* Sc3InAl2N6 (Cm): r2SCAN calculated widest band gap in the vicinity of the Fermi level 1.680 eV, calculated E$_{gap}$ (HOMO-LUMO) 1.680 eV
* Hf2V2C3 (C2/m), (001) surface, 10.0 Å film: PBEsol+DMFT largest screened d-shell local moment in the paramagnetic phase 0.505 μB, largest instantaneous d-electron local moment 1.842 μB, mass enhancement factor 1.290
* In$_5$P$_2$Sb$_3$ (Cm), neutral $\mathrm{Va_{P}}$ (site 2 of 2), vs. pure elements, 40 atoms/cell: LDA (remark: doubtful: it includes the strain energy of another functional's geometry) formation energy E$_f$ 2.08 eV
* YBiO2I2, sheet: PBEsol (remark: doubtful) ionisation energy 6.19 eV
* Mg$_3$Y$_2$Cu$_2$ (Cmmm): PBEsol N(E) within ~0.4 eV of E$_F$ 0.675 states/eV per atom
* LaBi$_2$Sb$_2$ (Cmcm): PBEsol cell volume per atom 29.1 Å3/atom
* Cu$_6$MnWSe$_8$ (P$\bar{4}$m2), neutral $\mathrm{Va_{Se}}$ (next to 3 Cu and 1 Mn), calculated in a cell of 32 atoms: r2SCAN+rVV10 net spin magnetisation per cell 8 μB, largest on-site spin moment 4.164 μB
* ReB2-type RuB$_2$ (10$\bar{1}$0), 5.0 Å thick film: r2SCAN+rVV10 (remark: doubtful: it includes the strain energy of another functional's geometry) surface energy σ 2.66 J/m^2
* BiVO$_4$ (100) (C2), 12.6 Å thick film: r2SCAN EA 4.81 eV
* Ga$_2$BAs$_2$Sb (100) (Imm2), 9.7 Å thick film: PBEsol EA 4.31 eV
* WMo$_2$Ge$_6$ (010) (Immm), 4.1 Å thick film: HSEsol (remark: doubtful: it includes the strain energy of another functional's geometry) surface energy σ 1.96 J/m^2
* PdSnSe$_2$ (11$\bar{2}$0) (R$\bar{3}$m), 7.9 Å thick film: r2SCAN workfunction 4.61 eV
* NbSi$_3$C$_4$ (Pm), $\mathrm{N_{C}}$ (site 1 of 8), 1 in every 16 substituted: HSE06 (remark: doubtful: it includes the strain energy of another functional's geometry) ΔE$_{sub}$ -1.48 eV
* C15 TaV$_2$: WC N(E) within ~0.4 eV of E$_F$ 1.293 states/eV per atom
* Nb$_2$Ni$_7$ (001) (C2/m), 17.6 Å thick film: r2SCAN+rVV10 surface energy σ 2.93 J/m^2
* ScZr$_2$N$_3$, (10$\bar{1}$0) surface slab, roughly 11 Å in thickness, a {211} face of the cubic parent, outermost nitrogen substituted with carbon: HSE06 calculated VBM–CBM gap 0.00 eV
* Fe$_4$Pt$_3$Ni (110) (P4/mmm), 5.6 Å thick film: SOGGA workfunction 4.99 eV
* MgNi$_6$Ga$_8$ (R$\bar{3}$): r2SCAN+rVV10 N(E) within ~0.4 eV of E$_F$ 0.314 states/eV per atom
* Ti$_3$CrC$_4$ (R$\bar{3}$m), $\mathrm{Sc_{Ti}}$ (site 2 of 2), 1 in every 12 substituted: HSE06 (remark: doubtful) ΔE$_{sub}$ 1.48 eV
* TaMo$_3$Ge$_4$Si$_4$ (Pm): r2SCAN unit-cell parameter a 6.250 Å, lattice constant b 3.387 Å, cell parameter along the c axis 8.589 Å
* In2Te3 (R-3c), (0001) surface, 10.0 Å film: PBEsol EA 5.30 eV
* NaC (010) (Immm), 8.1 Å thick film: HSE06 surface energy σ 0.54 J/m^2
* MnFe$_2$Ni$_3$ (100) (C2/m), 14.9 Å thick film: r2SCAN surface energy σ 2.27 J/m^2
* La$_2$PuB$_6$C$_3$ (R$\bar{3}$m): PET-OMat-S (machine-learned potential) (remark: not the ground state) cell volume per atom 12.4 Å3/atom
* Zr$_4$Au$_2$ZnHg (Cmmm): r2SCAN cell volume per atom 19.6 Å3/atom
* laitakarite (Bi4Se3) (R-3m), Na substituting for Bi (6-fold site), 1 in 16: HSE06+D3(BJ) calculated widest band gap in the vicinity of the Fermi level 0.226 eV, calculated E$_{gap}$ (HOMO-LUMO) 0.000 eV
* Hf$_3$PtSe$_8$ (C2/m), 2D form, 2-layer slab: HSE06+D3 average nearest-neighbor distance 2.602 Å, vertical distance between the top and bottom atoms 9.658 Å, average interlayer spacing 6.374 Å
* RuCoAl (001) (Cmcm), 8.5 Å thick film: LDA (remark: doubtful: it includes the strain energy of another functional's geometry) surface energy σ 2.37 J/m^2
* BaMgIn$_3$ (I4mm): AM05 N(E) within ~0.4 eV of E$_F$ 0.362 states/eV per atom
* monteponite (CdO), $\mathrm{Gd_{Cd}}$, 1 in every 16 substituted: r2SCAN ΔE$_{sub}$ -5.20 eV
* ZrWMo$_2$S$_8$ (P$\bar{6}$m2), neutral $\mathrm{Va_{Mo}}$, calculated in a cell of 36 atoms: r2SCAN+rVV10 average outward movement of the atoms coordinating the defect site 0.052 Å, maximum displacement of a host atom from its unrelaxed position 0.332 Å
* Pt5Cu2Ga (Pbam), (100) surface, 10.7 Å film: r2SCAN surface energy σ 1.94 J/m^2